Formula, Space group, Theory, Result
tetragonal Sc2PtAl, #123, r2SCAN meta-GGA, elastic tensor component C11 156 GPa; elastic tensor component C12 106 GPa; elastic tensor component C13 80.4 GPa; elastic tensor component C33 140 GPa; elastic tensor component C44 69.4 GPa; elastic tensor component C66 79.8 GPa
triclinic C13H9F2NO, #2, r2SCAN+rVV10, elastic tensor component C44 7.1 GPa; elastic tensor component C55 10.0 GPa; elastic tensor component C66 9.6 GPa; elastic tensor component C14 0.8 GPa; elastic tensor component C15 -1.4 GPa; elastic tensor component C16 1.0 GPa